First-principles data

HSE06 run on Ta2WB2(100) in #127, t_film = 12.1 Å finished: vacuum work function = 4.25 eV
HSEsol run on MoAl in P4/nmm, (100) surface, 6.4 Å film finished: vacuum work function = 3.92 eV
HSE06 run on Ti4MoBi(100) in #12, t_film = 14.3 Å finished: vacuum work function = 3.41 eV
HSE06 run on MnSn(10-11) in #191, t_film = 7.4 Å finished: vacuum work function = 4.30 eV
HSE06 run on Ba2MnO4 in I4/mmm, (100) surface, 9.8 Å film (remark: not the ground state) finished: vacuum work function = 3.74 eV
r2SCAN+SOC run on Ta5W in Cmmm, (010) surface, 6.9 Å film finished: vacuum work function = 4.87 eV
r2SCAN run on Mo2Ni(101) in #140, t_film = 9.2 Å finished: vacuum work function = 4.57 eV
optB88-vdW run on RhPtNi2(100) in #119, t_film = 5.5 Å finished: vacuum work function = 5.15 eV
HSE06 run on Ru2CuO6 in P42/mnm, (100) surface, 6.7 Å film finished: vacuum work function = 6.74 eV
HSE06 run on RuPt3(110) in #123, t_film = 3.9 Å finished: vacuum work function = 5.66 eV
HSE06 run on YPtPdIn(110) in #216, t_film = 4.7 Å finished: vacuum work function = 3.26 eV
HSE06 run on Ag2CuIn4 in C2/m, (001) surface, 5.4 Å film finished: vacuum work function = 4.18 eV
HSE06 run on Mg4PtPdGe2, (11-20) surface slab, film thickness ~9 Å (remark: doubtful: this k-mesh is coarse for a metal) finished: vacuum work function = 4.04 eV
PBEsol run on L12 PuPd3 in Pm-3m, (111) surface, 7.0 Å film finished: vacuum work function = 4.19 eV
HSE12s run on SrLa2(10-10) in #164, t_film = 13.1 Å finished: vacuum work function = 2.73 eV
r2SCAN+SOC run on LaPd4Sn2(001) in #136, t_film = 10.6 Å finished: vacuum work function = 4.06 eV
rMGGAC run on Hf3Si, (111) surface slab, approximately 7 Å thick, with Nb on the outermost Hf sites finished: vacuum work function = 4.45 eV
HSE12s run on Ta10W in C2/m, (100) surface, 17.5 Å film finished: vacuum work function = 3.56 eV
r2SCAN run on LaPt2Zn2(100) in #139, t_film = 6.0 Å (remark: doubtful) finished: vacuum work function = 3.76 eV
r2SCAN run on VCo8 in I4/mmm, (110) surface, 20.9 Å film (remark: doubtful) finished: vacuum work function = 4.28 eV
HISS run on Ba5Zn4Ga(101) in #123, t_film = 11.7 Å finished: vacuum work function = 2.77 eV
BEEF-vdW run on Y6PdCu5(010) in #65, t_film = 7.3 Å finished: vacuum work function = 3.38 eV
HISS+SOC run on CaHgSn, (10-10) surface slab, approximately 8 Å thick, with Au on the outermost Hg sites (remark: doubtful) finished: vacuum work function = 4.66 eV
r2SCAN run on tantalum hemicarbide(10-10) in #162, t_film = 12.4 Å finished: vacuum work function = 3.48 eV
HISS run on Co3PtNi2, (001) surface slab, approximately 10 Å thick, with Ru on the outermost Co sites (remark: doubtful: the run may have ended in a false, metastable or unconverged electronic or spin state) finished: vacuum work function = 4.78 eV
r2SCAN run on CaMgIn in P4/nmm, (100) surface, 4.4 Å film finished: vacuum work function = 3.26 eV
LDA run on SrAuAs in P63/mmc, (11-20) surface, 11.1 Å film finished: vacuum work function = 3.82 eV
PBEsol run on MgCu5(100) in #12, t_film = 3.9 Å finished: vacuum work function = 4.49 eV
HSEsol run on Fe6SiGe2(10-10) in #189, t_film = 22.3 Å finished: vacuum work function = 4.60 eV
BLYP run on La6Ag5Al(010) in #65, t_film = 8.0 Å finished: vacuum work function = 2.05 eV
PBEsol run on Pt7Ag4(001) in #12, t_film = 13.4 Å finished: vacuum work function = 5.55 eV
rev-vdW-DF2 run on La3Al4Ge2 in C2/m, (010) surface, 4.3 Å film finished: vacuum work function = 3.15 eV